We ran r2SCAN meta-GGA on the (11-20) facet of Al2B2P3Sb in R3m (film 3.7 angstroms in thickness) and found that its average nearest-neighbor distance is 2.083 Å, its geometric slab thickness excluding atomic radii is 2.369 Å and its shortest nearest-neighbor distance is 1.863 Å.
When Mo2SeS3 in Pm is calculated with rev-vdW-DF2, the mean atomic volume is 18.4 Å^3/atom.
We ran r2SCAN meta-GGA on the Hg_Li defect in CrLiRbO4 in P6_3 (on 1 of 6 sublattice sites) and found that its total magnetic moment per cell is 1 Bohr magnetons and its maximum local spin moment is 0.179 Bohr magnetons.
We ran r²SCAN+D4 on the (001) facet of strontium orthosilicate (Sr2SiO4) in Fddd (film 16.1 angstroms in thickness) and found that its ionization energy is 6.01 eV.